Formula, Case, Functional, Remark, net per-cycle Ru growth at 300 °C [atoms/nm²], net per-cycle Ru growth at 400 °C [atoms/nm²]
ruthenium thermal ALD on the Ru(0001) surface by alternating Ru₃(CO)₁₂ and CH₃CH₂OH pulses, "doses: 10 Pa for 2 s then 100 Pa for 10 s, with 5 s purges", a mean-field microkinetic model on r2SCAN+rVV10//rev-vdW-DF2 (worse than guessing on published processes), "this model missed its lab check; the model has no sink for the precursor's carbon, so any that stays limits growth; unlimited, CVD-like growth from an endless supply of gas, with solid C favoured", 160, 5300